First-principles data

orthorhombic ScNiZn (Cmcm), (001) surface plane, spin-paired calculation | r2SCAN meta-GGA | surface energy: 1.64 J m-2
monoclinic Ti2VO5 (C2/c), (310) surface plane | r2SCAN+U+rVV10 | surface energy: 1.51 J m-2
orthorhombic V5SiC2 (Immm), (001) surface plane | r2SCAN meta-GGA | surface energy: 2.35 J m-2
monoclinic Ag2HgSe2 (P2_1/c), (001) surface plane | r2SCAN+rVV10 | surface energy: 0.59 J m-2
Zn7AlSn8As16 (I-4), (105) surface | r2SCAN meta-GGA | surface energy: 0.63 J m-2
rhombohedral ErBi3O6 (R-3), (10-10) surface plane | r2SCAN meta-GGA (remark: perhaps lowered by a distortion) | surface energy: 0.38 J m-2
hexagonal zinc metatitanate, (10-14) surface plane | r2SCAN meta-GGA | surface energy: 0.91 J m-2
LiZrGa2 (P4/mmm), (211) surface | r2SCAN meta-GGA | surface energy: 1.53 J m-2
CaPbTe2 (R-3m), (10-14) surface | r2SCAN+rVV10 | surface energy: 0.39 J m-2
orthorhombic MgSiN2 (Pna21), (010) surface | r2SCAN+rVV10 | surface energy: 2.35 J m-2
tetragonal HfZrC2 (P4/mmm), (001) surface plane | DFT (PBEsol) | surface energy: 1.89 J m-2
tetragonal Nb2OF5 (I4/mmm), (110) surface plane | r2SCAN meta-GGA | surface energy: 0.57 J m-2
orthorhombic Sr3Ni4Cu2P6 (Immm), (012) surface plane, spin-paired calculation | r2SCAN meta-GGA | surface energy: 0.84 J m-2
tetragonal Ga4SnSb2S (I-42m), (110) surface plane | r2SCAN+rVV10 | surface energy: 0.65 J m-2
Cs3Ta(O2)4 (I-42m), (110) surface | r2SCAN meta-GGA (remark: may be polar) | surface energy: 0.43 J m-2
triclinic ZrBe8Sn7As12P4 (P1), (110) surface plane | r2SCAN meta-GGA (remark: may be polar) | surface energy: 0.94 J m-2
tetragonal Ta2NbAu2 (I4/mmm), (001) surface plane | r2SCAN meta-GGA | surface energy: 1.73 J m-2
triclinic Gd8Ga7AlO24 (P-1), (1-10) surface plane | r2SCAN meta-GGA | surface energy: 1.44 J m-2
triclinic LiAg15Ga16Se24S8 (P1), (1-10) surface plane | r2SCAN meta-GGA | surface energy: 0.43 J m-2
monoclinic CoNiSi2 (P2_1/m), (001) surface plane, spin-paired calculation | r2SCAN meta-GGA | surface energy: 2.22 J m-2
tetragonal ScZn2Ge (P4/mmm), (001) surface plane | r2SCAN+rVV10 | surface energy: 1.22 J m-2
ZnAs (Pbca), (111) surface | r2SCAN meta-GGA | surface energy: 0.53 J m-2
orthorhombic CsAgSe4 (P2_12_12_1), (014) surface plane | r2SCAN+rVV10 | surface energy: 0.30 J m-2
tetragonal Ag2CuSbSe4 (I-42m), (102) surface plane | r2SCAN+rVV10 | surface energy: 0.38 J m-2